CuCr2O4 (I41/amd)
functional: Boltzmann equation in the hybrid HSE06
remark: without scattering by spins
max-to-min anisotropy ratio of the phonon thermal conductivity at room temperature from HSE06 BTE calculations: 1.26
LTC in the most thermally resistive direction at room temperature from the phonon Boltzmann equation at the HSE06 level: 6.08 W/(m·K)
average lattice thermal conductivity at room temperature from the Boltzmann transport equation (HSE06): 7.13 W/(m·K)
average lattice thermal conductivity at room temperature for a grain size of 20 nm (HSE06): 3.56 W/(m·K)

orthorhombic ordered Ge0.5Si0.5O2 (C2221)
functional: r²SCAN
shear modulus G: 33 GPa
Young's modulus: 63 GPa

cubic TaMn3 (Fm-3m), (210) surface
functional: r²SCAN
surface energy γ: 2.10 J/m^2

trigonal Li2HfN2 (P-3m1)
functional: HSE
calculated min. direct gap: 3.86 eV
calculated fundamental gap including spin–orbit effects: 2.89 eV

LaHg2 (P6/mmm), (0001) surface
functional: r²SCAN
surface energy γ: 0.83 J/m^2

InGeSe3 (P-31m)
functional: AMSET without the carriers' screening of phonons (r2SCAN's bands fitted to HSE06's, with spin-orbit coupling)
electron mobility at 600 K (AMSET): 136 cm²/(V s)
AMSET power factor at 600 K and optimal electron doping: 4.8 μW/(cm K²)
Seebeck coefficient calculated with AMSET at 600 K and an electron concentration of 10¹⁹ cm⁻³: -162 μV K⁻¹
maximum figure of merit zT under electron doping at 600 K using an assumed lattice thermal conductivity: 0.23
second-best-axis μn at 600 K computed with AMSET: 155 cm²/(V s)
Fröhlich scattering rate for electrons in the pristine material at 600 K: 80.9 per ps

tetragonal CuZn2GaTe4 (I-42m)
functional: HSE06 with spin-orbit coupling where it matters, at 300 K
HSE06 electron DOS mass: 0.19 m_e

cubic Zr3Au2Al (Fd-3m)
functional: G0W0 from r2SCAN
G0W0 electron lifetime at 2 eV: 3.0 fs
λ_IMFP of electrons at an energy of 2 eV (G0W0): 0.8 nm
λ_IMFP of electrons at an energy of 5 eV (G0W0): 0.25 nm
G0W0 hole lifetime at 2 eV: 2.9 fs
inelastic mean free path (IMFP) of 2 eV holes from G₀W₀: 0.8 nm